DFT results

H_i in a-InGaZnO$_{4}$, sample average
functional: HSE06 (relaxed in HSE06) + transition-state theory with r²SCAN prefactors
remark: a learned potential made the glass; the activation energy is too high, to judge by measurements
log10 of the defect's diffusivity in cm²/s (at 100 °C, Fermi level at the conduction band minimum, with trapping at charge -1): -18.3
log10 of the defect's diffusivity in cm²/s (at 200 °C, Fermi level at the conduction band minimum, with trapping at charge -1): -14.8
log10 of the defect's diffusivity in cm²/s (at 300 °C, Fermi level at the conduction band minimum, with trapping at charge -1): -12.4